With r2SCAN+rVV10, we obtain for As2TeSe2 (C2/m) a mean phonon frequency (As) of 139 cm-1, a mean phonon frequency (Te) of 97 cm-1 and a mean phonon frequency (Se) of 129 cm-1. With r2SCAN, we obtain for Sn5 Y2 (Pmmn, orthorhombic) a mean phonon frequency (Y) of 132 cm-1 and a mean phonon frequency (Sn) of 102 cm-1. Calculations on Au1 F4 Na1 (I4/mcm, tetragonal) with r2SCAN yield a mean phonon frequency (Na) of 163 cm-1, a mean phonon frequency (Au) of 147 cm-1 and a mean phonon frequency (F) of 309 cm-1. With r2SCAN, we obtain for Al2 O9 Sn1 Sr3 (P-3m1, trigonal) a mean phonon frequency (Sr) of 124 cm-1, a mean phonon frequency (Al) of 355 cm-1, a mean phonon frequency (Sn) of 215 cm-1 and a mean phonon frequency (O) of 380 cm-1. With r2SCAN+rVV10, we obtain for Cd1 K1 Sb1 (P4/nmm, tetragonal) a mean phonon frequency (K) of 110 cm-1, a mean phonon frequency (Cd) of 84 cm-1 and a mean phonon frequency (Sb) of 95 cm-1. Calculations on Ba1 Ge1 Zn1 (P6$_3$/mmc, hexagonal) with r2SCAN yield a mean phonon frequency (Ba) of 77 cm-1, a mean phonon frequency (Zn) of 130 cm-1 and a mean phonon frequency (Ge) of 129 cm-1. Calculations on Mg(HSO4)2 (P21/c) with r2SCAN yield a mean phonon frequency (Mg) of 308 cm-1, a mean phonon frequency (H) of 1631 cm-1, a mean phonon frequency (S) of 693 cm-1 and a mean phonon frequency (O) of 519 cm-1. With r2SCAN+U, we obtain for Fe1 Mg2 O6 Pt1 (R3, rhombohedral) a mean phonon frequency of 371 cm-1, a Debye temperature of the mean phonon frequency of 711 K, a widest phonon gap of 37 cm-1, a zero point energy of 68.9 meV/atom and an isochoric specific heat at 298 K of 0.477 J/(g K).